Crystal  System  Method  Remark  Result
In-Ga-Zn oxide (amorphous, 2:3:1 metal atomic ratio)  In atom (bonded to 6 O at 2.08 to 2.40 Å), pristine, quenched model 7  r²SCAN with semicore states  such values missed their lab check, which had only other elements; a learned potential made the glass  C_Q(¹¹⁵In) 205 MHz
amorphous In-Ga-Zn oxide (In:Ga:Zn = 4:1:1)  In atom (bonded to 4 O; 3.21 Å from the defect) at an O vacancy holding one H (charge -1; as H on metal; the missing O was bonded to 1 In and 2 Ga; nearest metals Ga at 1.6 Å, In at 1.7 Å, Ga at 2.1 Å, In at 3.5 Å and In at 3.6 Å)  r²SCAN  such values missed their lab check, which had only other elements; a learned potential made the glass; it may ionize in a larger cell; metals trap two of the electrons, and in HSE06 such forms are almost never as stable as charge +1; the sign means little, as η is near 1  C_Q(¹¹⁵In) 122 MHz; electric-field-gradient (EFG) asymmetry η 0.96
a-InGaO (In:Ga = 1:1)  In atom (bonded to 6 O at 2.10 to 2.55 Å), pristine, quenched model 5  r²SCAN with semicore states  such values missed their lab check, which had only other elements; a learned potential made the glass  C_Q(¹¹⁵In) 298 MHz
a-InZnO (In:Zn = 1:3)  In atom (bonded to 5 O; 3.70 Å from the defect) at an O vacancy with one H 3.5 Å away (charge -1; as H on metal; the missing O was bonded to 1 In and 3 Zn; the metals nearest to the vacant site are Zn at 1.5 Å, Zn at 2.0 Å, Zn at 2.1 Å, In at 2.1 Å and In at 3.5 Å)  HSE06 on r²SCAN geometries  such values missed their lab check, which had only other elements; a learned potential made the glass; it may ionize in a larger cell; metals trap two of the electrons, and in HSE06 such forms are almost never as stable as charge +1  C_Q(¹¹⁵In) -173 MHz
amorphous In-Ga oxide (In:Ga = 3:1)  In atom (with a share of the trapped electrons; neighbours O at 2.06, 2.09, 2.11 and 2.25 Å; nearest metal In at 2.85 Å; 6.52 Å from the defect) at interstitial H (charge -1; as a hydroxyl; nearest metals In at 2.5 Å, In at 2.5 Å, In at 2.6 Å, In at 2.8 Å and In at 3.2 Å)  LAK on r²SCAN geometries  such values missed their lab check, which had only other elements; a learned potential made the glass; metals trap two of the electrons, and in HSE06 such forms are almost never as stable as charge +1; includes a lasting rearrangement of the glass  C_Q(¹¹⁵In) -244 MHz; electric-field-gradient (EFG) asymmetry η 0.56
In-Ga-Zn oxide (amorphous, 3:1:1 metal atomic ratio)  In atom (bonded to 6 O; 2.60 Å from the defect) at an O vacancy holding two H (charge +2; as one H on metal and a hydroxyl; the missing O was bonded to 1 In and 2 Ga; nearest metals Ga at 1.9 Å, Ga at 2.2 Å, In at 2.8 Å, In at 3.4 Å and In at 3.5 Å)  r²SCAN  such values missed their lab check, which had only other elements; a learned potential made the glass  C_Q(¹¹⁵In) 326 MHz; electric-field-gradient (EFG) asymmetry η 0.82
amorphous In-Zn oxide (In:Zn = 2:1)  In atom (bonded to 5 O and 1 H; to 6 O without the defect; 1.99 Å from the defect) at an O vacancy holding two H (charge 0; as two H on metals; the missing O was bonded to 4 In; nearest metals In at 1.9 Å, In at 2.1 Å, In at 2.4 Å, In at 2.6 Å and In at 3.4 Å)  HSE06 on r²SCAN geometries  such values missed their lab check, which had only other elements; a learned potential made the glass; the sign means little, as η is near 1  C_Q(¹¹⁵In) -175 MHz
amorphous In2O3  In atom (bonded to 6 O; 3.96 Å from the defect) at interstitial H (charge +1; as a hydroxyl; nearest metals In at 2.6 Å, In at 2.6 Å, In at 2.6 Å, In at 2.7 Å and In at 2.8 Å)  LAK on r²SCAN geometries  such values missed their lab check, which had only other elements; a learned potential made the glass  C_Q(¹¹⁵In) 180 MHz